Calculated properties

TiPt5Si (P4/mmm), pair: Pt Ti; PET-MAD, in a cluster expansion on structures that the potential relaxed and DFT didn't; fraction of antisite defects at 1000 K (ML potential cluster expansion): 0.0 %; energy of ordering from the cluster expansion of a machine-learned force field: 238 meV/atom